According to r²SCAN, NiRh2O4 (No. 227) (remark: not the ground state) has a net moment of 0.00 μB per atom.
According to r2SCAN+rVV10, MgCoO2 (No. 8) (biaxially strained by +1% in the (100) plane) has a net moment of 0.00 μB per atom.
According to PW91, rutile MnF2 (remark: not the ground state) has a net moment of 1.67 μB per atom.
At the PBE level, V5Ga3Al (No. 193) shows a net moment of 0.00 μB per atom.
At the rev-vdW-DF2 level, MnTe (Cmcm) (+2.4% uniaxial strain along [010]) shows a net moment of 0.00 μB per atom.
According to PBE, FeCo2Sn3 (No. 65) has a net moment of 0.29 μB per atom.
According to PW91, TiTa8AlC6 (P-6m2) (-3% uniaxial strain along [11-20]) (remark: doubtful: the cells may differ in a second way, such as a distortion that only some of them made, so their differences needn't come from the stated change) has a net moment of 0.04 μB per atom.
At the PBE level, Ca4Fe2NiC5 (C2/m) shows a net moment of 0.00 μB per atom.